Calculated properties

- tetragonal Ge1 Hf4 O16 Si2 Ti1 (space group P-4m2): DFT-LDA directionally averaged hole effective mass (harmonic mean) 3.443 m0
- AlSiGeTaO8 (space group I-4m2), +1% biaxial strain in the (001) plane: r²SCAN (remark: doubtful) directionally averaged hole effective mass (harmonic mean) 1.446 m0
- Cu2InAlO4 (space group P2/m), -1.6% biaxial strain in the (001) plane: GGA-PBE directionally averaged hole effective mass (harmonic mean) 1.131 m0, total energy per atom referenced to zero strain 5.192 meV/atom, average in-plane stress (tensile positive) -4.123 GPa
- orthorhombic Ge1 O6 Zr2 (space group Immm): r²SCAN (remark: doubtful) directionally averaged hole effective mass (harmonic mean) 1.102 m0
- glaserite K3NaS2O8, +2.4% biaxial strain in the (10-10) plane, other dimensions held: GGA-PBEsol (remark: doubtful) directionally averaged hole effective mass (harmonic mean) 4.789 m0
- tetragonal O5 Ti1 W1 (space group I4mm): r²SCAN (remark: doubtful) directionally averaged hole effective mass (harmonic mean) 1.474 m0
- monoclinic Al1 In3 N4 (space group Cm), -0.75% biaxial strain in the (010) plane: r²SCAN directionally averaged hole effective mass (harmonic mean) 0.329 m0, total energy per atom referenced to zero strain 1.499 meV/atom, average in-plane stress (tensile positive) -2.063 GPa
- trigonal Al2 As1 P1 (space group P3m1): r²SCAN+rVV10 directionally averaged hole effective mass (harmonic mean) 0.354 m0
- monoclinic Ge6 S1 Se3 Te2 (space group Cm): GGA-PBE directionally averaged hole effective mass (harmonic mean) 0.094 m0
- monoclinic Hf1 O8 Sn3 (space group P2/m), on the lattice of HfTi3O8: GGA-PBEsol directionally averaged hole effective mass (harmonic mean) 1.911 m0
- monoclinic Al2 As2 In2 P1 Sb1 (space group C2): PBEsol+D3(BJ) directionally averaged hole effective mass (harmonic mean) 0.096 m0
- orthorhombic Ge1 O8 Si1 Sn2 (space group Cmm2): GGA-PBE directionally averaged hole effective mass (harmonic mean) 1.571 m0, G_VRH 109.9 GPa, aggregate Young's modulus Y (VRH) 277.3 GPa